- bare W(110), reaction [C8H20NSi]* + HfCl4 → Cl* + [C8H20NSi]HfCl3* at a full inhibitor layer of butyl(dimethylamino)dimethylsilane (bound by SiMe2(nBu)(NMe2) → SiC8H20N* + ½ H2; 2.0 per nm²), 1.48 nm² cell: optB88-vdW//r2SCAN+rVV10 (remark: not checked against measurements) energy change of reaction from isolated reactants to adsorbed products 0.30 eV